First-principles data

* hexagonal Co2Gd2I (P63/mmc, no. 194): r²SCAN (remark: the magnetic order is undecided) largest local moment 7.22 Bohr magnetons, magnetisation μ0M 0.00 T, magnitude of the spin polarization at the Fermi level 0.00 %
* triclinic Mn3Na2O7 (P-1, no. 2): r²SCAN+U (remark: the magnetic order is undecided) largest local moment 2.60 Bohr magnetons, magnetisation μ0M 0.76 T, E(lowest non-FM order) − E(FM) 0.0 meV per magnetic atom
* tetragonal AlGdIn14Sb32Sn8Zn8 (P-4, no. 81): r²SCAN+rVV10 (remark: the magnetic order is undecided) largest local moment 7.08 Bohr magnetons, magnetisation μ0M 0.04 T, E(lowest non-FM order) − E(FM) 0.0 meV per magnetic atom
* FePtB (Cmcm): r²SCAN (remark: the magnetic order is undecided) largest local moment 2.56 Bohr magnetons, magnetisation μ0M 0.00 T, magnitude of the spin polarization at the Fermi level 0.00 %, E(lowest non-FM order) − E(FM) -4 meV per magnetic atom
* orthorhombic AlGdO5Ti (Pbam, no. 55): r²SCAN+U (remark: the magnetic order is undecided) largest local moment 6.87 Bohr magnetons
* Ti3AsS3 (P63/m): r²SCAN (remark: the magnetic order is undecided) largest local moment 0.31 Bohr magnetons, magnetisation μ0M 0.00 T, magnitude of the spin polarization at the Fermi level 0.00 %, E(lowest non-FM order) − E(FM) -4 meV per magnetic atom
* Mg2Mn3O8 (R-3m): r²SCAN largest local moment 2.56 Bohr magnetons, magnetisation μ0M 0.00 T, E(lowest non-FM order) − E(FM) -1 meV per magnetic atom
* orthorhombic AcO3Ru (Pnma, no. 62): r²SCAN largest local moment 0.62 Bohr magnetons, magnetisation μ0M 0.18 T, magnitude of the spin polarization at the Fermi level 100 %, E(lowest non-FM order) − E(FM) 22 meV per magnetic atom
* Mg2Ni3O6 (C2/m): HSE (remark: the magnetic order is undecided) largest local moment 1.69 Bohr magnetons, magnetisation μ0M 0.00 T, E(lowest non-FM order) − E(FM) -1 meV per magnetic atom
* monoclinic Cu4I4IrNiPt4Te11 (C2/m, no. 12): r²SCAN+rVV10 largest local moment 0.37 Bohr magnetons, E(lowest non-FM order) − E(FM) -11 meV per magnetic atom
* tetragonal O6Sr2TaV (I4/mmm, no. 139): r²SCAN+U largest local moment 1.47 Bohr magnetons, magnetisation μ0M 0.00 T, E(lowest non-FM order) − E(FM) -11.3 meV per magnetic atom
* triclinic Fe8O28P7Si (P1, no. 1): r²SCAN+U largest local moment 4.02 Bohr magnetons, magnetisation μ0M 0.00 T, E(lowest non-FM order) − E(FM) -4 meV per magnetic atom